Q: What does HSE06 give for Se_O in monoclinic ZrO2 in P21/c, no. 14 (4-coordinate O site, mean O–Zr bond length 2.21 Å, spin-only moments 0 μB (charge +4) and 1 μB (charge +3), charge +3 in a higher-lying local minimum) (remark: it has rearranged away from the named sites; one charge is never the lowest (negative U); the carrier changes its orbital on the way; from an extrapolated curve; such barriers missed their lab check, and real ones can be far lower)?
A: The ΔEb for electron capture, q = +4 (classical, from potential energy curves along the configuration coordinate) is 0.06 eV.

Q: What does HISS give for the Na_Zn-V_O complex in ZnO (total spin moment of 0 μB in the +1 charge state and 1 μB in the 0 charge state) (remark: one charge is never the lowest (negative U); such barriers missed their lab check, and real ones can be far lower)?
A: The classical hole-capture energy barrier from the crossing of the configuration-coordinate curves, initial charge 0 is 0.54 eV.

Task: estimate the r²SCAN result for interstitial H in wurtzite BeO in P63mc (net spin 0 μB at charge +1 and 1 μB at charge 0, in a metastable form at charge 0) (remark: one charge is never the lowest (negative U); such barriers missed their lab check, and real ones can be far lower).
Answer: classical hole-capture energy barrier from the crossing of the configuration-coordinate curves, initial charge 0 0.86 eV

Task: estimate the HISS result for Zn_In in bixbyite In2O3 in Ia-3, no. 206 (6-fold O-coordinated In site, mean distance 2.19 Å, total magnetic moment 2 μB for q = +1 and 1 μB for q = 0) (remark: the same atoms are lower as another defect; the carrier changes its orbital on the way; from an extrapolated curve; such barriers missed their lab check, and real ones can be far lower).
Answer: ΔEb for electron capture, q = +1 (classical, from potential energy curves along the configuration coordinate) 0.28 eV